{"compound": "CsRbH2S2", "space_group": "Pm", "method": "HSE06", "remark": "doubtful: it includes the strain energy of another functional's geometry", "enthalpy of formation [eV per atom]": -0.8}
{"compound": "alpha-magnesium chloride", "system": "sheared by +5.4% between the [1-100] and [11-20] axes", "method": "optPBE-vdW", "wavenumber of the lowest-lying optical phonon at the Brillouin zone centre (negative if imaginary) [cm-1]": 147.2}